{"formula": "ZrPt8(211) surface", "sg": "#139", "xc": "r2SCAN", "surface energy γ [J/m^2]": 2.07}
{"formula": "Ti11ReB24(01-12) surface", "sg": "#166", "xc": "r2SCAN", "surface energy γ [J/m^2]": 3.51}
{"formula": "La12Y11BiO24(O2)12(11-1) surface", "sg": "#8", "xc": "r2SCAN", "surface energy γ [J/m^2]": 0.84}
{"formula": "Ni4B3(201) surface", "sg": "#62", "case": "spin-restricted", "xc": "r2SCAN", "surface energy γ [J/m^2]": 2.47}
{"formula": "V2P4S13(10-1) surface", "sg": "#2", "xc": "r2SCAN+rVV10", "surface energy γ [J/m^2]": 0.10}
{"formula": "CuZn2GaTe4", "sg": "I-42m", "case": "(102) surface", "xc": "r2SCAN", "surface energy γ [J/m^2]": 0.36}
{"formula": "LiSr4Si4N8F(101) surface", "sg": "#104", "xc": "r2SCAN", "remark": "may be polar", "surface energy γ [J/m^2]": 1.55}
{"formula": "Sc2Zn2In(100) surface", "sg": "#127", "xc": "r2SCAN", "surface energy γ [J/m^2]": 1.45}
{"formula": "LiLa3MnO7(011) surface", "sg": "#11", "xc": "r2SCAN+U", "surface energy γ [J/m^2]": 1.04}
{"formula": "L12 Pt3Pb", "sg": "Pm-3m", "case": "(111) surface", "xc": "r2SCAN", "surface energy γ [J/m^2]": 1.06}
{"formula": "CdHf2N3(101) surface", "sg": "#62", "xc": "r2SCAN", "surface energy γ [J/m^2]": 0.96}
{"formula": "Cu16Zn8Ge8OS31", "sg": "Cm", "case": "(201) surface", "xc": "r2SCAN", "remark": "may be polar", "surface energy γ [J/m^2]": 0.59}
{"formula": "Zr4O(2-1-13) surface", "sg": "#148", "xc": "r2SCAN", "surface energy γ [J/m^2]": 1.90}
{"formula": "GdCo2Ni2B(001) surface", "sg": "#35", "xc": "r2SCAN", "surface energy γ [J/m^2]": 2.00}
{"formula": "Nb3Mo7(20-1) surface", "sg": "#12", "xc": "r2SCAN+rVV10", "surface energy γ [J/m^2]": 3.56}
{"formula": "lanthanum(III) iodide(021) surface", "sg": "#63", "xc": "r2SCAN+rVV10", "surface energy γ [J/m^2]": 0.19}
{"formula": "Ba9Sc2Si6O24(01-15) surface", "sg": "#148", "xc": "r2SCAN", "remark": "perhaps lowered by a distortion", "surface energy γ [J/m^2]": 0.93}
{"formula": "α-Na2PtO3(11-3) surface", "sg": "#15", "xc": "r2SCAN", "remark": "may be polar", "surface energy γ [J/m^2]": 1.47}
{"formula": "YRhCd2(001) surface", "sg": "#63", "xc": "r2SCAN", "surface energy γ [J/m^2]": 0.98}
{"formula": "BaGd2NiO5(011) surface", "sg": "#71", "xc": "r2SCAN+U+rVV10", "surface energy γ [J/m^2]": 1.28}
{"formula": "Ti2V2C3(201) surface", "sg": "#12", "xc": "PBEsol", "surface energy γ [J/m^2]": 2.66}
{"formula": "Ta2Be3Al", "sg": "P63/mmc", "case": "(0001) surface", "xc": "r2SCAN", "surface energy γ [J/m^2]": 2.56}
{"formula": "FeSi-type chromium monosilicide(201) surface", "xc": "r2SCAN", "surface energy γ [J/m^2]": 1.88}
{"formula": "WPd7(114) surface", "sg": "#139", "xc": "r2SCAN", "surface energy γ [J/m^2]": 1.65}